Simulation summary

HSE06+D3 run on monoclinic YInSe2S (Cm, No. 8) finished: energy of mixing ΔE_mix (reference states: YInSe3 and YInS3, both in space group P3m1) = 18.13 meV atom⁻¹
r2SCAN+D3(BJ) run on monoclinic YInSeS2 (Cm, No. 8) finished: energy of mixing ΔE_mix (reference states: YInSe3 and YInS3, both in space group P3m1) = 30.64 meV atom⁻¹